First-principles data

fluorinated m-HfO₂(001) with 7.6 bridging F/nm², C atom (in C2H5O; bonded to 2 H, O and C) of reacted Si(OEt)4 (split into C6H15O3Si (on Hf and O) and C2H5O (on Hf)), at a coverage of 0.95/nm² / PBEsol ΔSCF on r²SCAN+rVV10 geometries (remark: its lab check passed, but had no case like this; one of several forms of this termination; the surface is metastable, as it has a lower form; other products may be lower) / C 1s core ionization energy (relative to the vacuum level of the surface with no adsorbate, calibrated using one experimental peak) 291.46 eV
(101) surface of α-cristobalite SiO₂ with a single-silanol density of 4.9 nm⁻², C atom (in a molecule with no bond to the surface; bonded to 3 H and N; one of 6 alike) of intact adsorbed B(NMe2)3, at a coverage of 0.61/nm² / r²SCAN ΔSCF on r²SCAN+rVV10 geometries (remark: its lab check passed, but had no case like this) / C 1s core ionization energy (relative to the vacuum level of the surface with no adsorbate, calibrated using one experimental peak) 291.26 eV